{"compound": "a 5-atom Sn cluster on a free monolayer of MoS2, with one top S in 16 missing", "system": "lowest form found, unreacted with the surface", "method": "r2SCAN+rVV10", "remark": "this method missed its lab check; each separated part has a vacancy of its own; the program warned about an electronic state", "ΔE for detaching one adatom to infinite separation on the surface [eV]": 0.25}